Calculations on Zr solute substituting for Mo at the 71° mixed dislocation with Burgers vector 1/2⟨111⟩ in Mo [Im-3m] (1/2⟨111⟩(110) slip system, dislocation line along ⟨111⟩, one defect every 8.1 Å along the dislocation) with DFT-PBEsol yield a nearest-neighbor distance of Zr at the dislocation core of 2.76 Å, a net charge of Zr at the dislocation core from Löwdin population analysis of -0.02 e, a lowest-energy site to core center distance of 2.3 Å and a Voronoi excess volume of its most favourable core site before segregation of 12.4 %.